Compound & Symmetry & System & Theory & Remark & Result \\
\hline
amorphous Ga2O3 & - & Ga atom (bonded to 4 O; 3.66 Å from the defect) at an O vacancy (charge +2; the missing O was bonded to 3 Ga; nearest metals Ga at 2.2 Å, Ga at 2.5 Å, Ga at 2.5 Å, Ga at 3.0 Å and Ga at 3.6 Å) & HSE06 on r2SCAN geometries & such values missed their lab check; a learned potential made the glass; the sign means little, as η is near 1 & ⁷¹Ga C_Q -16.4 MHz \\
dissociation step *Hf(HCl)(NH)Cl → *Hf(NH)Cl + *HCl on the (100) facet of HfN terminated by both Hf and N & - & - & optB88-vdW//rev-vdW-DF2 & the same calculation in rev-vdW-DF2 missed its lab check; freeing the products takes more than this barrier; a reactant or product has no intact minimum; further bonds break past the saddle & ETS − EIS, with the adsorbed reactant as initial state 0.17 eV \\
bare Ru(0001) & - & C atom (bonded to 3 H and N; one of 3 alike) of intact adsorbed AlH3(NMe3), coverage 0.99 per nm² & r2SCAN+rVV10 & - & length of the C–H bond 1.09 Å; length of the C–N bond 1.48 Å; height z (z = 0 at the top heavy atom of the adsorbate-free surface) 4.3 Å \\
Br_S-doped wurtzite CdS (P63mc, 6.25% of S sites, 1.2×10²¹ cm⁻³) & - & periodically arranged neutral impurities, cell dimensions from r2SCAN+rVV10 for the undoped crystal, no spin-orbit interaction & r²SCAN & the same calculation in HSE06 missed its lab check & EF − EV 2.912 eV; energy upshift ΔE of the fundamental absorption edge 1.482 eV; electron Drude effective mass 0.515 m_0; bare free-carrier plasmon energy 1.83 eV \\
aluminum nitride & - & (C_N–Mg_Al) defect complex, charge +1, spin 1/2, about C1 symmetry, nucleus: N with 1 C at 1.59 Å and 3 Al at 1.83 to 1.99 Å, 1.59 Å from the atom with the most spin & HSE06 & this charge is never the stable one & smallest-magnitude principal value of the ¹⁴N hyperfine tensor -2.55 MHz; nitrogen-14 hyperfine interaction tensor eigenvalue with the middle absolute value -3.38 MHz; ¹⁴N hyperfine A-tensor eigenvalue with the largest absolute value 12.2 MHz; part of the ¹⁴N hyperfine constant a_iso due to core-electron spin polarization -4.18 MHz \\
reactant adduct in the vapor-phase ligand-exchange step CuI + AlH(CH3)2 → CuH + Al(CH3)2I & - & singlet state & r2SCAN-D4//ωB97X-D3(BJ) & not checked against measurements & relative enthalpy at 298 K (vs. separated reactants) -152.5 kJ/mol \\
C at the Σ13 (431)[-111] symmetric tilt grain boundary in bcc W & - & interstitial, 3.91 solute atoms per nm² & PBEsol+SOC + Landauer transport & the same calculation in r2SCAN missed its lab check on pure metals' clean boundaries; the solute changed the boundary's structure; the functionals differ widely on the added resistance; may not be converged & excess specific resistance relative to the clean boundary 0.080 fΩ m²; resistance-area product 1.62 fΩ m²; average electron reflection coefficient 55.5 %; area-normalized Landauer conductance 0.3419 ×10¹⁵ S/m² \\
the reaction SiF2CH3* → SiFCH3* + F* on Si-terminated ZrSi2(021) (axes c < a < b) & - & - & harmonic transition-state theory on RPBE//rev-vdW-DF2 & - & log10 k_fwd (s⁻¹) at 200 °C -0.9; log10 k_fwd (s⁻¹) at 300 °C 1.4; log10 k_fwd (s⁻¹) at 400 °C 3.0; log10 kb (s⁻¹ per site, unit coverages) at 300 °C 1.8 \\
gaseous Ru(CO)2(NH3) & - & name: amminedicarbonylruthenium & G0W0@ωB97X-D3(BJ)//ωB97X-D3(BJ) & not checked against measurements & electron binding energy of occupied level 13, numbered downward from the highest with degenerate levels taken together 33.2 eV \\
(101)-oriented alpha-cristobalite SiO2 with 4.9 Q3 Si-OH surface sites per nm² & - & band of the antisymmetric N-C stretch of CH3 bonded to N (mixed with the rock of CH3 bonded to N; the lower in wavenumber of 2 such; one mode per cell) at the reacting site before the step O-Hf(C5H5)(NMe2)2* → O-HfH(C5H5)(NMe2)* + MeN=CH2 (earlier: HfCp(NMe2)3 binds at O-H and loses NMe2 as HNMe2), in-plane cell area of 1.6 nm² & r2SCAN+rVV10 & not checked against measurements & integrated IR absorption intensity per cell, polarised along the surface normal 4.5 km/mol \\
amorphous gallium-zinc oxide (1:2 Ga:Zn) & - & Ga atom (bonded to 5 O; 3.63 Å from the defect) at an O vacancy holding one H (charge +1; as H on metal; the missing O was bonded to 1 Ga and 2 Zn; nearest metals Ga at 1.7 Å, Zn at 1.9 Å, Zn at 3.3 Å, Zn at 3.3 Å and Ga at 3.3 Å) & r²SCAN & not checked against measurements; a learned potential made the glass; without the cell's charged background, about 0.2 eV higher per unit of positive charge; with the core hole its sign may differ & Ga 1s XPS binding energy shift (initial-state approximation) referenced to the mean of all Ga sites in the defect-free film 0.06 eV; ΔEB(Ga 1s, initial state) with respect to the same site in the defect-free cell 0.09 eV \\
amorphous indium-gallium oxide (1:5 In:Ga) & - & O atom (bonded to 1 In and 2 Ga; 3.92 Å from the defect) at an O vacancy (charge +2; the missing O was bonded to 3 Ga; nearest metals Ga at 2.2 Å, Ga at 2.6 Å, Ga at 2.9 Å, Ga at 3.1 Å and Ga at 3.1 Å) & HSE06 on r2SCAN geometries & such values missed their lab check; a learned potential made the glass & oxygen-17 quadrupolar coupling C_Q 6.59 MHz \\
a shorted capacitor of monoclinic (P21/c) ZrO2 (001) between RuAl(110) electrodes & - & 8 cation planes thick, clamped to the polar phase's lattice, twofold axis a along the polar phase's long axis, CsCl-type RuAl strained to fit the film, abrupt single-domain model & r2SCAN+rVV10 & not checked against measurements & excess energy over the otherwise identical capacitor with a polar film -31 meV per formula unit; part of the energy relative to the polar capacitor that comes from the two interfaces and the field -0.01 J m-2 \\
cubic boron nitride & F-43m & Au_B center & r2SCAN with HSE06 band edges & not converged with the cell's size; spin-orbit coupling matters here, and is left out; less sure for a partly filled d or f shell; the host's gap may be too narrow & charge-state transition level (2−/1−) referenced to the VBM 3.90 eV; charge-state transition level (2−/1−) under the CBM 1.89 eV \\
bare Pnma-NiSi(010) (shortest cell edge along b) & - & C atom (in C3H10NSi; bonded to 3 H and Si; one of 3 alike) of reacted SiMe3(NHSiMe3) (split into C3H9Si (on Si) and C3H10NSi (on Si)), adsorption density 0.44 nm⁻² & r2SCAN ΔSCF on r2SCAN+rVV10 geometries & not checked against measurements; the thin slab distorts; the surface is metastable, as it has a lower form; other products may be lower & initial-state part of the C 1s shift (relative to C bonded to 3 H and Si in gaseous SiMe3(NHSiMe3), after adding the adsorbate-free surface's work function) 0.73 eV \\
4H-silicon carbide & - & (B_C–Be_Si) defect complex, 4H, charge state 0, S = 1/2, hexagonal Si and quasi-cubic C sites, approximately Cs symmetry & r2SCAN on HSE06 geometries & this charge is never the stable one; probably depends on the cell's size & spin population summed over all B atoms 0.12 electrons; spin population summed over all Be atoms 0.01 electrons; spin population summed over all C atoms 0.80 electrons; spin population summed over all Si atoms 0.07 electrons \\